Simulation summary

When tetragonal Ti₄CoCu₃ in No. 107 (-0.8% biaxial strain in the (001) plane) is calculated with PBEsol, the V/N is 13.5 Å³/atom.
When monoclinic Ca₄Ni₄Pb in No. 12 is calculated with optB88-vdW, the near-Fermi-level density of states (DOS, window half-width ≈ 0.2 eV) is 0.645 states/eV per atom.
We ran DD-RSH-CAM on layered hexagonal MgMoN₂ and found that its computed E_g is 1.26 eV.
When tetragonal Hg₂Zn₅O₇ in No. 119 is calculated with r2SCAN (remark: without LO-TO splitting), the highest-frequency Γ mode without LO–TO splitting is 529 cm⁻¹.
When tetragonal VCu₂Ge in No. 139 is calculated with PET-OMat-S (machine-learned potential), the G_Hill is 17.20 GPa, the Hill-averaged Young's modulus is 49.12 GPa, the elastic constant C11 is 135.4 GPa, the elastic constant C12 is 132.7 GPa, the elastic constant C13 is 85.82 GPa and the elastic constant C33 is 146.2 GPa.
We ran HSE06 on tetragonal NaBrF in No. 139 and found that its computed minimum vertical band gap is 2.485 eV and its harmonic mean of the directional hole effective masses is 1.152 m_0.
When MgPtGa in P-62m is calculated with PBEsol, the near-Fermi-level density of states (DOS, window half-width ≈ 0.2 eV) is 0.377 states/eV per atom and the energy relative to the I4mm phase is -80.32 meV/atom.
When trigonal CrVZrN₃ in No. 156 is calculated with OFR2 (remark: doubtful), the near-Fermi-level density of states (DOS, window half-width ≈ 0.2 eV) is 0.567 states/eV per atom, the spin polarisation near the Fermi level is -33.18 % and the maximum site-projected spin moment is 2.431 μ_B.
When rhombohedral Sr₃N₂ in No. 167 is calculated with PET-MAD-S 1.6 (machine-learned potential), the elastic constant C44 is 26.14 GPa, the polycrystalline Poisson's ratio ν (Hill average) is 0.301, the polycrystalline longitudinal sound velocity is 4.549 km s⁻¹, the polycrystalline transverse sound velocity is 2.429 km s⁻¹ and the Debye temperature Θ_D from the average sound velocity is 285.9 K.
When trigonal ZrSn₃Se₆Te₂ in No. 156 (on the lattice of ZrPt3Se6Te2) is calculated with HSE06, the near-Fermi-level density of states (DOS, window half-width ≈ 0.4 eV) is 0.137 states/eV per atom.
When tetragonal PtTiGeSi in No. 99 is calculated with PBEsol+DMFT, the largest long-lived d-shell local moment in the paramagnetic state is 0.169 μ_B, the maximum instantaneous local moment of a d shell is 1.634 μ_B and the quasiparticle mass renormalisation is 1.113.
We ran MACE-MPA-0 (machine-learned potential) on Nb3Mo2VC2N4 in Cm and found that its V/N is 10.5 Å³/atom.
We ran LDA on tetragonal Sc₂FeAlC in No. 123 and found that its min. optical phonon freq. at Γ (imag. as negative) is 75.79 cm⁻¹.
We ran r2SCAN on tetragonal Co₂PdFe₄ in No. 107 (-1.6% biaxial strain in the (110) plane) and found that its lattice strain Δd/d_0 of the (110) planes is 1.303 %.
We ran PBEsol on CuAl2-type FeSn₂ (+3% shear strain between [100] and [001]) and found that its mean NN distance is 2.687 Å, its shortest Sn nearest-neighbour distance is 2.716 Å and its longest Sn–X distance (X = first-shell neighbor) is 3.417 Å.
We ran optB88-vdW on tetragonal Ti₂SiPTe₂ in No. 115 and found that its formation enthalpy is -0.70 eV per atom.
We ran PBEsol on tetragonal AgZrNO in No. 123 (at 5 GPa) and found that its near-Fermi-level density of states (DOS, window half-width ≈ 0.2 eV) is 0.221 states/eV per atom and its average Fermi velocity is 6.533 10⁵ m/s.
We ran r2SCAN on Sr2FeIr4Ge3 in P-4m2 (-1.5% uniaxial strain along [110]) and found that its total magnetic moment per atom is 0.37 Bohr magnetons per atom.
We ran PBEsol on orthorhombic BeCd₂Te₃ in No. 36 and found that its V/N is 29.5 Å³/atom.
We ran optB88-vdW on Zn3Hg2S4Te in Imm2 (+1.6% biaxial strain in the (001) plane, other dimensions held) and found that its near-Fermi-level density of states (DOS, window half-width ≈ 0.2 eV) is 0.036 states/eV per atom.
We ran WC on tetragonal Ti₅Rh₄Co in No. 123 (remark: doubtful) and found that its maximum site-projected spin moment is 0.631 μ_B.
We ran rev-vdW-DF2 on monoclinic ordered In₀.₅Al₀.₅Cl₃ in No. 5 (+0.5% uniaxial strain along [100]) and found that its strong-absorption edge at α = 10 × 10⁴ cm⁻¹ is 3.929 eV, its reflectance R at λ = 589 nm is 11.33 %, its refractive index at 589 nm is 2.015, its optical extinction coefficient at a wavelength of 589 nm is 0.000, its refractive index at 193 nm is 2.237 and its optical extinction coefficient at a wavelength of 193 nm is 0.403.
When tetragonal ordered Hf₀.₅Ti₂.₅Sn₂ in No. 83 (+1.5% biaxial strain in the (001) plane) is calculated with HSE06, the near-Fermi-level density of states (DOS, window half-width ≈ 0.2 eV) is 0.584 states/eV per atom.
We ran optB88-vdW on In2AlAs2Sb in P-3m1 (on the lattice of In2AlP2Sb) and found that its near-Fermi-level density of states (DOS, window half-width ≈ 0.2 eV) is 0.465 states/eV per atom.